Computed values

Within transition-state theory on r2SCAN+rVV10, the reaction N-AlMeCl* + N2H4 → N-AlCl(NHNH2)* + CH4 (co-reactant's ligand exchange; following N-H* + AlMe2Cl → N-AlMeCl* + CH4; the grafted Al is bonded to one N and two NH2 of the surface) on β-Si3N4(0001) with 6.0 NH2 and 6.0 NH per nm² (1.50 nm² cell) (remark: this method missed its lab check on barriers) is found to have a common logarithm of the rate coefficient in s⁻¹ for reaction from the adsorbed state at T = 300 °C of 0.5 and a common logarithm of the rate coefficient in s⁻¹ for reaction from the adsorbed state at T = 400 °C of 2.1.
Within DD-RSH-CAM, Ti_Zn in ordered Mg0.25Zn0.75Se (P-43m) (alloy with an ordered atomic arrangement) (remark: this method missed its lab check on levels) is found to have a photoluminescence linewidth at room temperature for recombination of a valence-band hole with the defect in charge state 0 of 0.35 eV.
Within HISS, Au_Ti in rutile TiO2 (P4_2/mnm) (spin magnetic moments of 0 and 1 μB in charge states -1 and -2, respectively) (remark: depends on the cell's size; a lower state was found; this method missed its lab check) is found to have a (1-/2-) double acceptor level above the valence band of 2.83 eV and a (1-/2-) double acceptor level below the conduction band of 1.33 eV.
The (N_O–H_i) defect complex in C-type Sc2O3 (global-minimum configuration found for each charge state) was studied in DD-r2SCAN (remark: the pair may not be bound; not checked against measurements), where its lowest principal value of the elastic dipole tensor for q = -2, EF = E_VBM (positive = expansive) equals 6.4 eV, its median eigenvalue of Pij for q = -2 and EF = Ev (positive = lattice expansion) equals 9.5 eV and its most positive principal value of the elastic dipole tensor for charge state -2, Fermi level pinned at the VBM (positive for an expansive defect) equals 10.9 eV.
Within r2SCAN, Ru (P63/mmc) (in biaxial tension in (11-20), equal strains in the plane, free along its normal) (remark: past the first instability in r2SCAN) is found to have an in-plane normal stress along [0001] at maximum stress (tension positive) of 49.3 GPa, a normal stress along the in-plane direction transverse to [0001] at the highest stress (tensile positive, compressive negative) of 45.9 GPa, a smallest ruthenium–ruthenium separation at maximum stress between atoms that were neighbours at zero strain of 2.53 Å and a length of the longest original Ru–Ru bond at the stress maximum of 2.98 Å.
The band of the wag of H bonded to Mo and Si (one mode per cell) at the reacting site before the step Cl* + SiH3* → SiH3Cl (earlier: SiH3Cl dissociates at its bond to Cl) on bare molybdenum (110) substrate (1.1 nm² supercell) was studied in PBEsol (remark: such values missed their lab check in r2SCAN+rVV10), where its ω_harm equals 298 cm⁻¹.
the transition state in the aqueous cleavage of the Si-H bond of SiH2(GeH3)-H (a cluster model of SiGe) by water (helped by H3PO4) (3 further explicit waters, etchant at 1 mol/L, direct path with no adduct; at this point: Si-O forms, Si-H breaks and 4 H transfers) was studied in ωB97M-V/SMD//B3LYP-D4, where its Si-H WBO (bond to leaving group) equals 0.38, its charge of the central Si in Knizia's intrinsic atomic orbital scheme equals 0.67 e, its IAO partial charge of the leaving hydrogen atom equals -0.20 e and its Wiberg index for the partially formed Si-O bond equals 0.37.
An O atom (bonded to 1 In and 4 Zn; 2.88 Å from the defect) at interstitial H (charge +1; as a hydroxyl; nearest metals In at 2.5 Å, In at 2.6 Å, Ga at 2.6 Å, Zn at 2.7 Å and In at 2.7 Å) in a-In–Ga–Zn–O with cation ratio In:Ga:Zn = 2:1:3 was studied in LAK on r2SCAN geometries (remark: such values missed their lab check; a learned potential made the glass), where its ¹⁷O quadrupole coupling constant (C_Q) equals -1.41 MHz.
C on O's site next to interstitial H in beta-Ga2O3 (C2/m) (on the O site with 3 Ga neighbours at a mean 1.91 Å, net spin 1 μB at charge 0 and 0 μB at charge -1) was studied in HSE06 + one-dimensional multiphonon theory (remark: one charge is never the lowest (negative U); the host also self-traps holes; from an extrapolated curve; other routes probably dominate; such values missed their lab check badly, and real capture can be far faster), where its direct multiphonon-emission cross section for valence-band hole capture at room temperature, q = -1 equals 5.9e-19 cm², its direct multiphonon-emission cross section for valence-band hole capture at 150 K, q = -1 equals 2.3e-19 cm², its direct multiphonon-emission cross section for valence-band hole capture at 450 K, q = -1 equals 2.3e-18 cm², its nonradiative hole capture coefficient at room temperature, direct multiphonon emission, for a centre initially in charge state -1 equals 3.6e-12 cm³/s and its Ea(σp) near 300 K, q = -1 before capture equals 0.07 eV.
Al(CH3CH(CH2)CH3)F2* on Al-terminated Ni2Al3(10-11) was studied in detailed balance with unit sticking on RPBE//rev-vdW-DF2 (remark: the same calculation in rev-vdW-DF2 missed its lab check on binding energies), where its log10 of the desorption rate constant in s⁻¹ at 200 °C equals 1.2, its log10 of the desorption rate constant in s⁻¹ at 300 °C equals 4.1 and its log10 of the desorption rate constant in s⁻¹ at 400 °C equals 6.1.
Within DD-PBE0 on HSE06 geometries, the (Si_Al–Ti_Al) defect complex in AlN (charge +1, spin 1/2, about C1 symmetry, nucleus: Al with 4 N at 1.88 to 1.90 Å, 3.02 Å from the atom with the most spin) (remark: the sign means little, as η is near 1) is found to have a ²⁷Al CQ of 2.56 MHz.
The (Ca_Hf–Zr_Hf) defect complex in m-HfO2 (in the q = -2 charge state) was studied in r2SCAN, where its O Bader charge (one atom, 0.7 Å from the defect center) equals -1.28 e, its O Bader charge (one atom, 2.4 Å from the defect center) equals -1.29 e, its Bader charge of one O atom 2.5 Å from the defect center (lower value of the 2 types at that distance) equals -1.36 e, its Bader charge of one O atom 2.5 Å from the defect center (higher value of the 2 types at that distance) equals -1.29 e, its Hf Bader charge (one atom, 2.7 Å from the defect center) equals 2.63 e and its O Bader charge (one atom, 2.9 Å from the defect center) equals -1.36 e.
Within r2SCAN+rVV10, scandium and hydrogen co-doped monoclinic HfO2 (P21/c) with cation-site and anion-site dopant fractions of 6.25% and 3.12% respectively (relaxed lattice parameters and positions (zero stress), one Hf30Sc2O62H2 SQS, no configurational averaging) (remark: not checked against measurements) is found to have a minimum pseudocubic lattice parameter of 5.096 Å, an intermediate pseudo-cubic cell parameter of 5.168 Å and a largest of the three pseudocubic cell lengths of 5.266 Å.
Within r2SCAN, V_Si near the interface of coherently strained Si on Si0.75Ge0.25(001) (depth 7.4 Å in Si (interface 1), site coordinated by 4 Si) (remark: one site in one model; the same calculation in HSE06 missed its lab check) is found to have an effective Hubbard correlation energy U of the defect at charge +1 of 0.11 eV, an effective Hubbard correlation energy U of the defect at charge 0 of 0.46 eV and an effective Hubbard correlation energy U of the defect at charge -1 of 0.23 eV.
Mo_Ti in antiferrodistortive TiSrO3 (spin magnetic moments of 1 and 2 μB in charge states +1 and 0, respectively) was studied in DD-r2SCAN (remark: depends on the cell's size; may include a distortion of the host itself; such values missed their lab check), where its Franck-Condon photoionization energy for electron release from charge 0 equals 1.77 eV and its vertical PL energy, valence band hole captured by the defect at q = 0 equals 1.98 eV.
Within transition-state theory on r2SCAN+rVV10 with PBEsol's prefactor, an isolated Ti atom adsorbed at the B-type ledge of Rh(111) (triangular microfacet geometry) (remark: this method missed its lab check on barriers; the slab's magnetism may be an artefact; the prefactor is assumed, and may be tenfold off) is found to have a frequency per pathway of exchange descent at the step edge at 25 °C of 5.6e+08 s⁻¹, a frequency per pathway of exchange descent at the step edge at 100 °C of 3.1e+09 s⁻¹, a frequency per pathway of exchange descent at the step edge at 250 °C of 2.2e+10 s⁻¹ and a frequency per pathway of exchange descent at the step edge at 400 °C of 6.6e+10 s⁻¹.